Formula, Case, Method, Remark, Result
amorphous ZrO2 film on amorphous Al2O3, Zr atom (bonded to 6 O at 2.07 to 2.29 Å; 2.1 Å from the defect's centre; 4.8 Å into the amorphous ZrO2 from the other interface) at an O vacancy (charge 0; 5.5 Å into the amorphous ZrO2 from the interface) in a stack, r²SCAN ΔSCF on HSE06 geometries, atoms' shifts narrowly missed their lab check; one small model of the interface, Zr 3d chemical shift from the average binding energy in the bulk-like region of the amorphous ZrO2 in the absence of the defect -1.27 eV
Hf0.5Zr0.5O2/SiO2 on Si(001), Zr atom (bonded to 6 O at 1.98 to 2.21 Å; 4.4 Å from the defect's centre; 4.9 Å into the amorphous Hf0.5Zr0.5O2 from the SiO2/Hf0.5Zr0.5O2 interface nearest the channel's upper face) at interstitial H (charge +1; 4.9 Å into the amorphous Hf0.5Zr0.5O2 from the SiO2/Hf0.5Zr0.5O2 interface nearest the channel's upper face) in a stack, HSE06 ΔSCF, atoms' shifts narrowly missed their lab check; one small model of the interface; a final state kept from drawing electrons into an empty level, Zr 3d chemical shift from the average binding energy in the bulk-like region of the amorphous Hf0.5Zr0.5O2 in the absence of the defect 0.03 eV